When the aqueous equilibrium [Ga(H2O)6]³⁺ + C2H6O2 ⇌ [Ga(C2H6O2)(H2O)4]³⁺ + 2 H2O (ligand, in any protonation state: ethylene glycol) is calculated with LC-ωPBE-D3(BJ)/SMD//B3LYP-D4 with no outer waters (remark: the same calculation in ωB97M-V/SMD missed its lab check; the method's mean absolute error on like measurements is 8.8 log units), the log10 of the complex formation constant at 25 °C is 0.3.

When the substitution of NO3⁻ for H2O in aqueous [Bi(H2O)8]³⁺ to form [Bi(NO3)(H2O)7]²⁺ (ligand, in any protonation state: nitrate) is calculated with DLPNO-CCSD(T)/CBS//B3LYP-D4 plus ωB97M-V/SMD solvation with no outer waters (remark: the same calculation in ωB97M-V/SMD missed its lab check; the method's mean absolute error on like measurements is 9.5 log units), the log10 of the complex formation constant at 25 °C is 3.6.

We ran PBE0-D3(BJ)/SMD//B3LYP-D4 with no outer waters on the reaction [Ga(H2O)6]³⁺ + N2H4 ⇌ [Ga(N2H5)(OH)(H2O)4]³⁺ + H2O in aqueous solution (ligand, in any protonation state: hydrazine) (remark: the same calculation in ωB97M-V/SMD missed its lab check; the method's mean absolute error on like measurements is 8.8 log units) and found that its log10 of the complex formation constant at 25 °C is 8.4.

We ran DLPNO-CCSD(T)/CBS//B3LYP-D4 plus ωB97M-V/SMD solvation with no outer waters on the displacement of 2 H2O from aqueous [Co(H2O)6]³⁺ by one C2O4²⁻ ion to form [Co(C2O4)(H2O)4]⁺ (ligand, in any protonation state: oxalate) (remark: the same calculation in ωB97M-V/SMD missed its lab check; the method's mean absolute error on like measurements is 9.5 log units; a large T1 diagnostic) and found that its log10 of the complex formation constant at 25 °C is 36.3.

When the aqueous equilibrium [Cr(H2O)6]³⁺ + NH2OH ⇌ [Cr(NH2OH)(H2O)5]³⁺ + H2O (ligand, in any protonation state: hydroxylamine) is calculated with PBE0-D3(BJ)/SMD//B3LYP-D4 with no outer waters (remark: the same calculation in ωB97M-V/SMD missed its lab check; the method's mean absolute error on like measurements is 8.8 log units), the log10 of the complex formation constant at 25 °C is 8.0.

We ran LC-ωPBE-D3(BJ)/SMD//B3LYP-D4 with no outer waters on [ZnCl(H2O)5]⁺(aq) + Cl⁻(aq) ⇌ [ZnCl2(H2O)2](aq) + 3 H2O (remark: the same calculation in ωB97M-V/SMD missed its lab check; the method's mean absolute error on like measurements is 8.8 log units) and found that its log10 of the complex formation constant at 25 °C is 13.0.

We ran r²SCAN-D4/SMD//B3LYP-D4 with 12 explicit outer waters on the formation of [Pt(NH3)4]²⁺ from [Pt(NH3)3(H2O)]²⁺ and NH3 in aqueous solution with release of H2O (remark: the same calculation in ωB97M-V/SMD missed its lab check; the method's mean absolute error on like measurements is 1.9 log units) and found that its log10 of the complex formation constant at 25 °C is 9.0.

We ran ωB97M-V/SMD//B3LYP-D4 with 12 explicit outer waters on the aqueous equilibrium [Ce(H2O)9]⁴⁺ + C2H3O2⁻ ⇌ [Ce(C2H4O2)(OH)(H2O)7]³⁺ + H2O (ligand, in any protonation state: acetate) (remark: this method missed its lab check; the method's mean absolute error on like measurements is 1.8 log units) and found that its log10 of the complex formation constant at 25 °C is 4.7 and its ΔG°_rxn(25 °C) is -26.7 kJ mol⁻¹.

When aqueous-phase ligand substitution ([Cu(C2H3N3)(H2O)2]⁺ + C2H3N3 → [Cu(C2H3N3)2]⁺ + 2 H2O) (ligand, in any protonation state: 1,2,4-triazole) is calculated with PBE0-D3(BJ)/SMD//B3LYP-D4 with no outer waters (remark: the same calculation in ωB97M-V/SMD missed its lab check; the method's mean absolute error on like measurements is 8.8 log units), the log10 of the complex formation constant at 25 °C is 5.6.

We ran r²SCAN-D4/SMD//B3LYP-D4 with 12 explicit outer waters on the aqueous equilibrium [Ce(H2O)9]⁴⁺ + NH3 ⇌ [Ce(NH3)(H2O)8]⁴⁺ + H2O (remark: the same calculation in ωB97M-V/SMD missed its lab check; the method's mean absolute error on like measurements is 1.9 log units) and found that its log10 of the complex formation constant at 25 °C is 1.0.

When [Ce(H2O)8]³⁺(aq) + C5H7O2⁻(aq) ⇌ [Ce(C5H7O2)(H2O)6]²⁺(aq) + 2 H2O (ligand, in any protonation state: acetylacetonate) is calculated with ωB97M-V/SMD//B3LYP-D4 with 12 explicit outer waters (remark: this method missed its lab check; the method's mean absolute error on like measurements is 1.8 log units), the log10 of the complex formation constant at 25 °C is 7.3 and the ΔG°_rxn(25 °C) is -41.9 kJ mol⁻¹.

We ran r²SCAN-D4/SMD//B3LYP-D4 with 12 explicit outer waters on the displacement of 2 H2O from aqueous [Ru(H2O)6]³⁺ by one C4H4O6²⁻ ion to form [Ru(C4H4O6)(H2O)4]⁺ (ligand, in any protonation state: L-tartrate) (remark: the same calculation in ωB97M-V/SMD missed its lab check; the method's mean absolute error on like measurements is 1.9 log units) and found that its log10 of the complex formation constant at 25 °C is 13.7.

We ran r²SCAN-D4/SMD//B3LYP-D4 with no outer waters on the aqueous equilibrium [In(H2O)6]³⁺ + C4H4O4²⁻ ⇌ [In(C4H5O4)(OH)(H2O)4]⁺ + H2O (ligand, in any protonation state: succinate) (remark: the same calculation in ωB97M-V/SMD missed its lab check; the method's mean absolute error on like measurements is 8.8 log units) and found that its log10 of the complex formation constant at 25 °C is 21.6.

We ran PBE0-D3(BJ)/SMD//B3LYP-D4 with 12 explicit outer waters on the displacement of 3 H2O from [BiF3(H2O)4] by F⁻ to yield [BiF4(H2O)]⁻ in water (remark: the same calculation in ωB97M-V/SMD missed its lab check; the method's mean absolute error on like measurements is 2.2 log units) and found that its log10 of the complex formation constant at 25 °C is 1.1.

When the aqueous equilibrium [FeCl4]⁻ + Cl⁻ + H2O ⇌ [FeCl5(H2O)]²⁻ is calculated with PBE0-D3(BJ)/SMD//B3LYP-D4 with no outer waters (remark: the same calculation in ωB97M-V/SMD missed its lab check; the method's mean absolute error on like measurements is 8.8 log units), the log10 of the complex formation constant at 25 °C is -7.1.

We ran LC-ωPBE-D3(BJ)/SMD//B3LYP-D4 with no outer waters on the equilibrium [PbCl2(H2O)](aq) + Cl⁻(aq) ⇌ [PbCl3]⁻(aq) + H2O (remark: the same calculation in ωB97M-V/SMD missed its lab check; the method's mean absolute error on like measurements is 8.8 log units) and found that its log10 of the complex formation constant at 25 °C is 6.9.